OH-terminated α-cristobalite SiO2(101) with 4.9 single Si-OH groups per nm², band of the O-H stretch of OH bonded to Hf (the lower in wavenumber of 2 such; one mode per cell) at the reacting site after the step O-HfCl2(OH)* + H2O → O-HfCl(OH)2* + HCl (earlier: HfCl4 binds at O-H and loses Cl as HCl, then H2O replaces the grafted group's Cl with OH, releasing HCl), simulation cell of 1.6 nm²
functional: GGA-PBEsol
remark: the product may have lower forms
average length of the bonds undergoing the stretching vibration: 0.972 angstrom